- trigonal NbMoSSe3 [P3m1, #156], neutral missing Nb atom, 24-atom cell, μi = μi(pure element): MACE-MPA-0 (machine-learned potential) (remark: doubtful: it includes the strain energy of another functional's geometry) energy of formation 4.1 eV
- monoclinic YNbO4 [P21, #4], neutral interstitial Li, 24-atom cell, μi = μi(pure element): SevenNet-l3i5 (machine-learned potential) energy of formation -0.6 eV
- HfZr2TaS8, neutral missing S atom (site 2 of 4) in a sheet, 24-atom cell, μi = μi(pure element): r2SCAN meta-GGA energy of formation 3.3 eV
- Zr4Al2CN [P-3m1], neutral Al interstitial, 32-atom cell, from the pure elements: DFT (PBEsol) energy of formation -0.3 eV
- monoclinic CdZn2STe2 [Cm, #8], neutral missing Te atom (next to 1 Cd and 3 Zn), 36-atom cell, μi = μi(pure element): PET-OMat-S (machine-learned potential) energy of formation 2.6 eV
- monoclinic Sc2In2GaN5 [Cm, #8], neutral N interstitial, 30-atom cell, μi = μi(pure element): DFT (PBEsol) energy of formation 2.7 eV
- Cr2GaC MAX phase, neutral missing Ga atom, 32-atom cell, μi = μi(pure element): DFT (PBEsol) energy of formation 1.9 eV
- trigonal Nb4WCN4 [P3m1, #156], neutral missing Nb atom (site 2 of 4), 40-atom cell, μi = μi(pure element): r²SCAN+rVV10 (remark: doubtful: it includes the strain energy of another functional's geometry) energy of formation 4.1 eV
- orthorhombic Li3TaO4 [Pmn21, #31], neutral Ta interstitial, 32-atom cell, μi = μi(pure element): r2SCAN meta-GGA (remark: doubtful: it includes the strain energy of another functional's geometry) energy of formation 6.0 eV
- calcite-type GaBO3, neutral missing O atom, 40-atom cell, μi = μi(pure element): DFT (PBE) (remark: doubtful: it includes the strain energy of another functional's geometry) energy of formation 5.5 eV
- orthorhombic Ti2CN [Pmm2, #25], neutral C-on-N antisite defect, 32-atom cell, μi = μi(pure element): MACE-MPA-0 (machine-learned potential) energy of formation 2.4 eV
- rhombohedral CoCu2Al [R-3m, #166], neutral missing Al atom, 36-atom cell, μi = μi(pure element): PET-OMat-S (machine-learned potential) energy of formation 0.4 eV
- beta-MgCl2 [P-3m1], neutral Mg vacancy, 27-atom cell, Mg-rich: MACE-MPA-0+D3(BJ) (machine-learned potential) energy of formation 7.3 eV
- α-Si3N4, neutral missing N atom (site 4 of 4), N-rich limit, 28-atom supercell: DFT (PBE) (remark: doubtful: it includes the strain energy of another functional's geometry) energy of formation 5.7 eV
- Cd2Zn2S3Se [P3m1], neutral Cd interstitial, 32-atom cell, from the pure elements: vdW-DF-cx (remark: doubtful: it includes the strain energy of another functional's geometry) energy of formation 2.3 eV
- orthorhombic LiCl [Immm, #71], neutral Cl interstitial, 32-atom supercell at +1.6% equibiaxial strain parallel to (110), Cl-rich growth conditions: DFT (PBEsol) energy of formation 2.3 eV